Compound & Symmetry & Functional & Result \\
\hline
Ta2AlB & P63/mmc & r2SCAN & reflectance (450 nm) 39 %; reflectance (550 nm) 44 %; reflectance (633 nm) 46 %; reflectance (650 nm) 47 % \\
TiCoRhIr & Pmmm, No. 47 & r2SCAN & resistivity times mean free path along worst axis 23.1 ×10⁻¹⁶ Ω m² \\
BaCaSn₃ & Cmce, No. 64 & r2SCAN & reflectance (450 nm) 51 %; reflectance (550 nm) 53 %; reflectance (633 nm) 51 %; reflectance (650 nm) 51 % \\
Mn₂HfTe₄ & C2/m, No. 12 & r²SCAN+rVV10 & elastic constant (C11) 81.3 GPa; elastic constant (C12) 31.8 GPa; elastic constant (C13) 31.9 GPa; elastic constant (C22) 81.8 GPa; elastic constant (C23) 20.3 GPa; elastic constant (C33) 92.1 GPa \\
Rh₅Ga₂Si & Pbam, No. 55 & r2SCAN & mean Bader basin volume (Rh) 15.5 Å³; mean Bader basin volume (Ga) 10.5 Å³; mean Bader basin volume (Si) 9.2 Å³ \\
ScNi2Ga & Fm-3m & r2SCAN & wavelength (dip in reflectance) 420 nm; reflectance (dip in reflectance) 36 % \\
YMgAl & Imma & r2SCAN & resistivity times mean free path along worst axis 17.5 ×10⁻¹⁶ Ω m² \\
CsRb₂PuCl₅ & Immm, No. 71 & r²SCAN+U & electrons per atom (filled shells, Pu 5f) 6.0; band centre from the valence band top (filled shells, Pu 5f) -0.58 eV; electrons per atom (filled shells, Cl 3p) 5.6; band centre from the valence band top (filled shells, Cl 3p) -5.85 eV \\
Ba₆Y₂W₃O₁₈ & R-3m, No. 166 & r²SCAN + SOC & valence spin splitting 0.00 meV; valence spin splitting coefficient α 0.00 eV Å; conduction spin splitting 0.00 meV; conduction spin splitting coefficient α 0.00 eV Å \\
WCrIr₆ & P4/mmm, No. 123 & r2SCAN & states at the Fermi level 0.55 per eV per atom \\
C4H10N4S2 & P21/c & r²SCAN+rVV10 & computed least direct gap 4.89 eV \\
Zr₅Nb₂ & I4/mmm, No. 139 & r2SCAN & colour CIELAB (L*) 78; colour CIELAB (a*) 4; colour CIELAB (b*) 1; colour CIELAB (C*) 4 \\